DFT results

| compound | symmetry | case | measured | theory | static dielectric constant |
|---|---|---|---|---|---|
| pseudowollastonite-type SrSiO3 | - | +1.2% (001) biaxial strain | unstrained SrSiO3 (C2/c): static permittivity = 7 (approximate value) | PBEsol | 8.0 |
| Cd2 Ga1 Li1 S4 | I-42m | - | - | PBEsol | 8.8 |